Calculated properties

## KSeO4 (space group P-1), +2.25% uniaxial strain along [100], other dimensions held
SCAN results
calculated smallest direct gap: 4.053 eV